First-principles data

## AlNbCN (#156), neutral Nb interstitial (Nb<sub>i</sub>), 36-atom supercell
r²SCAN+SOC results
density of states within about 0.4 eV of the Fermi energy: 0.241 states/eV per atom